DFT results

crystal	space group	system	functional	remark	result
ZrNiGe	Pnma	-	SevenNet-l3i5 (machine-learned potential)	-	cell volume per atom 15.9 Å^3/atom
Rh3 Y7	#186	neutral O(i) center, yttrium-rich, 40 atoms/cell	PBEsol	-	ΔEf -5.32 eV
Sr2Au4Ga3Al	C222	Ag substituting for Au (site 3 of 3), 1 in 12	SevenNet-0 (machine-learned potential)	-	substitution energy E_sub 0.90 eV
(001)-oriented Pd2 Pt8 Rh1 surface	#12	film thickness 17.8 Å	HSE06	-	vacuum work function 5.08 eV
Nb2 S7 Se1 W2	#1	Te(S) center (site 6 of 7), substitution level 1/28	r2SCAN+D3(BJ)	-	DOS within ~0.4 eV of EF 0.454 states/eV per atom
Nb6VPd	I4/mmm	-	HSE06	-	DOS within ~0.4 eV of EF 0.767 states/eV per atom
Cu1 Rh2 W1	-	film, in (100) orientation,, ~8 Å slab cut parallel to the {110} planes of the tetragonal parent structure	PBEsol	-	vacuum work function 4.95 eV
Ir1 Mn1 Ta1 Ti1	#216	-	SevenNet-l3i5 (machine-learned potential)	-	formation energy from the elements -0.58 eV/atom
Sb2 Sc3 Te1	-	film, in (010) orientation,, slab thickness ca. 12 Å, Miller indices {110} in the underlying cubic lattice, Bi substitution at the outermost Sb positions	HSE06	-	DOS within ~0.2 eV of EF 0.491 states/eV per atom
(10-10)-oriented As2 Ga1 In2 Sb1 surface	#164	film thickness 6.8 Å	v2-sregTM	-	vacuum work function 4.25 eV
Cd2SnSe4	I-4	Ti substituting for Sn, 1 in 5	HSE06	-	lattice parameter a 5.860 Å; length of lattice vector c 11.88 Å; average distance from the dopant site to its 4 nearest neighbors 2.395 Å; per-atom volume change ΔV/V0 -0.567 %
Ta5Si3	Fmmm	Ni substituting for Si (9-fold site), 1 in 12	HSE06	doubtful	substitution energy E_sub 0.64 eV
(110)-oriented In3 Ir1 surface	#62	film thickness 11.1 Å	r2SCAN	-	average nearest-neighbour interatomic distance 2.725 Å; slab thickness d between the centres of the outermost atoms 9.805 Å; minimum atomic pair distance r_min 2.622 Å
Mn4 Mo1 Ti1	#216	neutral Ti(Mo) center, supercell size: 24 atoms, reference: pure elements	PET-OMat-S (machine-learned potential)	-	ΔEf -0.72 eV
Ag2 Pd5	#15	-	PET-OMat-S (machine-learned potential)	-	compression modulus 138 GPa
(10-10)-oriented Al1 N1 Si1 Ti1 surface	#186	film thickness 4.9 Å	LDA	doubtful: the gap is so narrow that the bands may be crossed or inverted	computed bandgap energy 0.08 eV
In3 Mg4 Pt4 Zn1	#215	-	r2SCAN+D3(BJ)-ATM	doubtful	alloy formation enthalpy from the F-43m parent compounds MgPtIn and MgPtZn 14.24 meV per atom
Al4 Hf1 Ta1	#216	neutral Al(Ta) center, supercell size: 24 atoms, reference: pure elements	HSE06	doubtful: it includes the strain energy of another functional's geometry	ΔEf 1.55 eV
Al1 Au1 Ga5 La1	#99	-	LDA	-	DOS within ~0.4 eV of EF 0.296 states/eV per atom
(001)-oriented Co1 Rh4 V4 surface	#139	film thickness 5.5 Å	MACE-MPA-0 (machine-learned potential)	-	E_surf 2.39 J/m^2
As1 O8 P1 Zn3	#1	-	r2SCAN	-	average bond length from As to its 4 closest atoms 1.703 Å
Ga1 In8 Mg6	#148	-	r2SCAN	-	DOS within ~0.4 eV of EF 0.383 states/eV per atom
(110)-oriented Ba1 Ca8 Sr4 surface	#12	film thickness 10.3 Å	optB88-vdW	-	DOS within ~0.2 eV of EF 1.455 states/eV per atom
(010)-oriented Pb6 S2 Se1 Te3 surface	#12	film thickness 19.7 Å	HISS	-	computed smallest valence-to-conduction band gap at the same k-point 1.002 eV